DFT results

- Zr₃Si₅C₈ [#156], boron replacing carbon (BC) (site 5 of 8), 1/24 substitution: r²SCAN+D3(BJ) net spin magnetisation per cell 1 Bohr magnetons, maximum local spin moment 0.333 Bohr magnetons
- beta-HgS [F-43m], Ag substituting for Hg, 1 in 27: PET-OMat-S (machine-learned potential) ΔE_sub 0.43 eV
- BaTa₂O₆ (barium tantalum oxide) [#162]: BEEF-vdW calculated lowest direct bandgap 4.495 eV; vs experiment: BaTa2O6 (tetragonal, P4/mbm): band gap 3.8 eV
- CsF₂ (cesium fluoride), slab cut parallel to the (001) plane, thickness ≈ 11 Å: DFT (LDA) (remark: doubtful: the average over energy may be far from the value at the Fermi level itself, and can even change the other way) mean density of states in a window of roughly ±0.2 eV centred on EF 0.721 states/eV per atom